DFT results

Compound  Space group  Case  Theory  Remark  Typical dNN(Zr–Zr) [Å]  Typical interatomic distance from zirconium to the closest aluminum atom [Å]  Typical dNN(Al–Al) [Å]
zirconium trialuminide (Al3Zr)  #221  chemical (antisite) disorder, long-range order parameter 0.00, where 1 is ordered and 0 random  DFT (PBEsol)  the lattice partly rebuilt itself on relaxing; a cell changed shape, which a film might not allow  3.07  2.80  2.69